When a neutral Ti-on-Co antisite defect in cubic Co4 Nb1 Ti1 (F-43m) (24-atom cell, from the pure elements) is calculated with GGA-PBE, the defect formation energy is 0.00 eV.
When the neutral S self-interstitial in trigonal ordered WS1.75Se0.25 (P3m1) (48-atom cell, from the pure elements) is calculated with r²SCAN+rVV10 (remark: doubtful: it includes the strain energy of another functional's geometry), the defect formation energy is 2.33 eV.
We ran PBEsol+D3(BJ) on neutral H in an interstitial position in monoclinic ordered BiSbSe1.5Te1.5 (Cm) (30-atom cell, from the pure elements) (remark: doubtful: it includes the strain energy of another functional's geometry) and found that its defect formation energy is 0.98 eV.
When a neutral Cd-on-Mg antisite defect in cubic ordered Mg0.5Cd0.5Ag (Fm-3m) (32-atom cell, from the pure elements) is calculated with PET-OMAD-S (machine-learned potential), the defect formation energy is 0.47 eV.
We ran r²SCAN+rVV10 on a neutral O vacancy (site 2 of 2) in cubic O2 Si1 (P213) (24-atom cell, Si-rich) (remark: doubtful: it includes the strain energy of another functional's geometry) and found that its defect formation energy is 1.14 eV.
We ran PET-OMat-S (machine-learned potential) on a neutral Pd-on-Pt antisite defect in orthorhombic Pd1 Pt1 Si2 (Pmn21) (32-atom cell, from the pure elements) and found that its defect formation energy is 0.31 eV.
We ran PET-OMat-S+D3(BJ) (machine-learned potential) on a neutral Bi-on-Se antisite defect (next to 1 Bi and 5 Sb) in triclinic Bi1 Sb3 Se2 Te4 (P1) (30-atom cell, from the pure elements) and found that its defect formation energy is 1.53 eV.
We ran r²SCAN+D3(BJ) on neutral H in an interstitial position in rhombohedral Mg6 S7 Zn1 (R-3m) (42-atom cell, from the pure elements) (remark: doubtful: it includes the strain energy of another functional's geometry) and found that its defect formation energy is 2.76 eV.
We ran PET-OMat-S (machine-learned potential) on a neutral As vacancy (next to 1 Al and 3 Ga) in trigonal ordered In0.25Ga0.5Al0.25As (P3m1) (32-atom cell, from the pure elements) and found that its defect formation energy is 2.93 eV.
When a neutral Cs vacancy in rhombohedral Cs1 La1 S2 (R-3m) (under +2% of biaxial strain in the (0001) plane (on the ordered crystal's own axes), 28-atom cell, from the pure elements) is calculated with r²SCAN (remark: doubtful: it includes the strain energy of another functional's geometry), the defect formation energy is 3.87 eV.
We ran GGA-PBEsol on a neutral Ti-on-Zr antisite in HfZrTiN3 (P3m1) (under +1.5% of biaxial strain in the (0001) plane, 24-atom cell, from the pure elements) and found that its defect formation energy is 0.36 eV.
We ran r²SCAN on a neutral Al vacancy in RuAl2 (I4/mmm) (27-atom cell, Al-rich) (remark: doubtful) and found that its defect formation energy is 2.89 eV.
When a neutral N interstitial in Mo2GaC MAX phase (P63/mmc) (32-atom cell, from the pure elements) is calculated with r²SCAN (remark: doubtful: it includes the strain energy of another functional's geometry), the defect formation energy is 0.23 eV.
We ran r²SCAN on a neutral Ga-on-Al antisite defect in orthorhombic Al1 As3 Ga2 (Imm2) (30-atom cell, from the pure elements) (remark: doubtful: it includes the strain energy of another functional's geometry) and found that its defect formation energy is 0.34 eV.
We ran GGA-PBE on neutral O in an interstitial position in trigonal ordered Ga0.375Al0.625As (P3m1) (48-atom cell, from the pure elements) and found that its defect formation energy is -1.54 eV.
When a neutral Al vacancy (site 1 of 2) in monoclinic ordered In0.6Al0.4P (Cm) (30-atom cell, from the pure elements) is calculated with PBE+D3 (remark: doubtful: it includes the strain energy of another functional's geometry), the defect formation energy is 4.88 eV.
When neutral H in an interstitial position in orthorhombic Al1 O4 Ta1 (Pbcn) (48-atom cell, from the pure elements) is calculated with revPBE (remark: doubtful: it includes the strain energy of another functional's geometry), the defect formation energy is 1.51 eV.
When a neutral O vacancy (site 3 of 6) in trigonal La3 O6 Y1 (P3m1) (30-atom cell, from the pure elements) is calculated with LDA (remark: doubtful: it includes the strain energy of another functional's geometry), the defect formation energy is 6.38 eV.
When a neutral Al-on-Ru antisite defect in trigonal Al6 Cu2 Ru1 (P-3m1) (36-atom cell, from the pure elements) is calculated with GGA-PBEsol, the defect formation energy is 1.10 eV.
We ran r²SCAN on neutral H in an interstitial position in cubic Co2 Hf1 (Fd-3m) (24-atom cell, Hf-rich) (remark: doubtful: it includes the strain energy of another functional's geometry) and found that its defect formation energy is 0.51 eV.
When a neutral Pt vacancy (next to 7 Ni, 1 Pt and 5 Si) in Pt2Ni6GeSi3 (Pm) (24-atom cell, from the pure elements) is calculated with r²SCAN (remark: doubtful: it includes the strain energy of another functional's geometry), the defect formation energy is 1.25 eV.
When neutral Li in an interstitial position in tetragonal O4 Si1 Ti1 (I-4) (24-atom cell, from the pure elements) is calculated with GGA-PBE, the defect formation energy is -0.02 eV.
We ran MACE-MPA-0 (machine-learned potential) on the neutral Mo self-interstitial in orthorhombic Mo1 P1 (Amm2) (under +2% of biaxial strain in the (10-10) plane, 32-atom cell, P-rich) and found that its defect formation energy is 5.99 eV.
We ran GGA-PBE on a neutral Sn vacancy (next to 3 Ge and 1 Sn) in trigonal ordered Sn0.375Ge0.625 (P3m1) (32-atom cell, Sn-rich) and found that its defect formation energy is 0.50 eV.
When a neutral Zr vacancy in tetragonal Ba1 O3 Zr1 (I4/mcm) (30-atom cell, from the pure elements) is calculated with optB88-vdW (remark: doubtful: it includes the strain energy of another functional's geometry), the defect formation energy is 16.77 eV.
When neutral Li in an interstitial position in β-Sn3N4 (28-atom cell, N-rich) is calculated with r²SCAN+rVV10 (remark: doubtful: it includes the strain energy of another functional's geometry), the defect formation energy is -0.98 eV.
When neutral Li in an interstitial position in trigonal Cd1 O6 Zn5 (P3m1) (36-atom cell, from the pure elements) is calculated with optB88-vdW (remark: doubtful: it includes the strain energy of another functional's geometry), the defect formation energy is -0.75 eV.
When a neutral Lu vacancy in rhombohedral Bi1 Lu1 Sb1 Sc1 (R3m) (28-atom cell, from the pure elements) is calculated with GGA-PBE (remark: doubtful), the defect formation energy is 3.29 eV.
When a neutral Ge vacancy (next to 1 Ge and 3 Si) in orthorhombic ordered Si0.5Ge0.5 (Ama2) (32-atom cell, Ge-rich) is calculated with AM05 (remark: doubtful: it includes the strain energy of another functional's geometry), the defect formation energy is 2.59 eV.
When neutral Li in an interstitial position in hexagonal Se2 W1 (P63/mmc) (under -4.5% of biaxial strain in the (0001) plane, 24-atom cell, Se-rich) is calculated with rev-vdW-DF2, the defect formation energy is 0.08 eV.
When a neutral W-on-Si antisite defect (3-fold site) in trigonal Ru1 Si1 W1 (P31m) (27-atom cell, from the pure elements) is calculated with MACE-MPA-0 (machine-learned potential), the defect formation energy is 2.65 eV.
We ran PET-OMAD-S (machine-learned potential) on a neutral S vacancy in trigonal ordered PtS0.5Se1.5 (P3m1) (24-atom cell, from the pure elements) (remark: doubtful: it includes the strain energy of another functional's geometry) and found that its defect formation energy is 1.88 eV.